DFT results

| Crystal | Symmetry | Method | Result |
|---|---|---|---|
| Al2As3In4Sb3 | P3m1 | PET-OMat-S (machine-learned potential) | lowest optical-branch frequency at the BZ center (negative for an imaginary mode) 24.08 1/cm; mean phonon thermal conductivity κph at a temperature of 300 K 5.872 W/mK; basal-plane (⊥ c) lattice thermal conductivity at T = 300 K 6.753 W/mK; c-axis lattice thermal conductivity at 300 K 4.111 W/mK; Tr(κL)/3 at 300 K with zero isotopic mass variance 5.884 W/mK |
| BaMg3O4 | Cmmm | rigid-ion Morse (force field) | lowest optical-branch frequency at the BZ center (negative for an imaginary mode) -158.4 1/cm |